Simulation summary

We ran r2SCAN + SOC on holes in Pb4TiO6 (Cc) and found that its maximum PF/τ at 600 K is 16 ×10¹⁰ W/(m K² s) and its maximum PF/τ at 900 K is 18 ×10¹⁰ W/(m K² s).